Calculated properties

| Compound | Symmetry | System | Method | Remark | Effective mass of electrons [m_e] |
|---|---|---|---|---|---|
| Pb2TiSnO6 | P4mm | +3.6% biaxial strain in the (110) plane | DFT (PBEsol) | - | 0.49 |
| ordered InCl0.5Br0.5 | - | sheet, strained +1% along both in-plane axes | GLLB-SC | - | 0.37 |
| bismuth iron aluminum oxide Bi2FeAlO6 | #146 | - | vdW-DF-cx | not the ground state; doubtful | 4.53 |
| ordered GaSe0.25S0.75 | #156 | (0001) plane strained biaxially by +0.75% | DFT-LDA | - | 0.15 |